formula  space group  functional  remark  formation energy referenced to the I41/a phases of LuVO₄ and LuBiO₄ [meV per atom]
Lu₂VBiO₈  I-4  BLYP+U  doubtful: it includes the strain energy of another functional's geometry  22.54